CaRu4Bi12 (space group Im-3) was studied in r2SCAN, where its average energy of a set of vacancies equals 1.58 eV.
La4PtCu3 (space group Pm) was studied in r2SCAN, where its average energy of a set of vacancies equals 1.33 eV.